Simulation summary

## Rb2Ag2ZrSe2Te2 (space group C2, No. 5), neutral Te-on-Ag antisite defect (site 2 of 2), 36-atom host supercell
LDA results
remark: doubtful: the moment doesn't fit the electron count, so bands are partly filled on this k-mesh
net spin moment of the cell: 0.524 μB
largest spin moment on one atom: 0.136 μB

## monoclinic LaNbO4, Gd on the La site, 1/4 substitution
GGA-PBEsol results
net spin moment of the cell: 7 μB
largest spin moment on one atom: 6.822 μB

## intermetallic MgTiCu4 (space group P4/mmm, No. 123), neutral Ti-on-Mg antisite defect, 24-atom host supercell
GGA-PBEsol results
remark: doubtful
net spin moment of the cell: 1.494 μB

## CoN2O2I (space group Pnma, No. 62), C on the N site (site 1 of 2), 1/16 substitution
rVV10 results
remark: doubtful: the cell isn't fully relaxed
net spin moment of the cell: 1 μB
largest spin moment on one atom: 0.792 μB